## Ti6PdSn [P-3]
HSE06 results
remark: doubtful: it includes the strain energy of another functional's geometry
energy relative to the Pm-3 order: -16.88 meV/atom